Computed values

r2SCAN + Landauer transport run on Mo solute at the Ir Σ5(210)[001] STGB (fcc), substitutional at Ir site, 3.03 solute atoms/nm² (remark: this method missed its lab check on pure metals' clean boundaries; may not be converged) finished: solute-induced increase in specific grain boundary resistance = 0.198 fΩ m², specific resistance = 0.654 fΩ m², mean reflection coefficient for electrons = 57.2 %, ballistic Landauer conductance per unit area = 0.8752 ×10¹⁵ S/m²
LAK + Landauer transport run on Ru substituting for Al at the Σ3 (111)[1-10] symmetric tilt grain boundary in CsCl-type RuAl, segregant areal density 1.62 nm^-2 (remark: the same calculation in r2SCAN missed its lab check on pure metals' clean boundaries; may not be converged) finished: solute-induced increase in specific grain boundary resistance = -0.1 fΩ m², specific resistance = 1.43 fΩ m², mean reflection coefficient for electrons = 66.5 %, ballistic Landauer conductance per unit area = 0.4648 ×10¹⁵ S/m²
PBEsol + Landauer transport run on S at the Σ11 (332)[1-10] symmetric tilt grain boundary in fcc Cu, interstitial, 3.34 solute atoms per nm² (remark: the same calculation in r2SCAN missed its lab check on pure metals' clean boundaries; may not be converged) finished: solute-induced increase in specific grain boundary resistance = 0.263 fΩ m², specific resistance = 0.445 fΩ m², mean reflection coefficient for electrons = 33.3 %, ballistic Landauer conductance per unit area = 0.7487 ×10¹⁵ S/m²
LAK + Landauer transport run on H_i in bcc Mo at the asymmetric Σ75 GB (3 -4 0)/(2 -11 10), 52.2°, MLIP stability rank 66/210 (rank 1 most stable), solute coverage 0.67 atoms/nm² (remark: the same calculation in r2SCAN missed its lab check on pure metals' clean boundaries) finished: solute-induced increase in specific grain boundary resistance = 0.016 fΩ m², specific resistance = 1.02 fΩ m², mean electron reflectivity seen from the (3 -4 0) grain = 53.9 %, mean electron reflectivity seen from the (2 -11 10) grain = 53.2 %, ballistic Landauer conductance per unit area = 0.5276 ×10¹⁵ S/m²
r2SCAN + Landauer transport run on Cu impurity at the hcp Ru (11-22)[1-100] symmetric tilt GB, substitutional at Ru site, 1.06 solute atoms/nm² (remark: this method missed its lab check on pure metals' clean boundaries; may not be converged) finished: solute-induced increase in specific grain boundary resistance = 0.060 fΩ m², specific resistance = 0.452 fΩ m², mean reflection coefficient for electrons = 43.2 %, ballistic Landauer conductance per unit area = 0.9555 ×10¹⁵ S/m²
PBEsol + Landauer transport run on Sn substituting for Al at the Σ3 (112)[1-10] symmetric tilt grain boundary in CsCl-type NiAl, segregant areal density 2.49 nm^-2 (remark: the same calculation in r2SCAN missed its lab check on pure metals' clean boundaries; may not be converged) finished: solute-induced increase in specific grain boundary resistance = 0.033 fΩ m², specific resistance = 0.314 fΩ m², mean reflection coefficient for electrons = 24.8 %, ballistic Landauer conductance per unit area = 0.7897 ×10¹⁵ S/m²
LAK + Landauer transport run on fluorite CoSi2 Σ11 (113)[1-10] symmetric tilt boundary with Ta replacing Si, segregant areal density 2.13 nm^-2 (remark: the same calculation in r2SCAN missed its lab check on pure metals' clean boundaries; may not be converged) finished: solute-induced increase in specific grain boundary resistance = 1.33 fΩ m², specific resistance = 3.39 fΩ m², mean reflection coefficient for electrons = 73.0 %, ballistic Landauer conductance per unit area = 0.2151 ×10¹⁵ S/m²
r2SCAN + Landauer transport run on C interstitial at the (111) twin boundary of MnP-type NiSi, segregant areal density 2.63 nm^-2 (remark: this method missed its lab check on pure metals' clean boundaries; the functionals differ widely on the added resistance; may not be converged) finished: solute-induced increase in specific grain boundary resistance = -0.12 fΩ m², specific resistance = 1.43 fΩ m², mean reflection coefficient for electrons = 46.8 %, ballistic Landauer conductance per unit area = 0.3258 ×10¹⁵ S/m²
PBEsol + Landauer transport run on S at the Σ11 (113)[1-10] symmetric tilt grain boundary in fcc Rh, interstitial, 2.78 solute atoms per nm² (remark: the same calculation in r2SCAN missed its lab check on pure metals' clean boundaries; may not be converged) finished: solute-induced increase in specific grain boundary resistance = 0.114 fΩ m², specific resistance = 0.315 fΩ m², mean reflection coefficient for electrons = 42.5 %, ballistic Landauer conductance per unit area = 1.348 ×10¹⁵ S/m²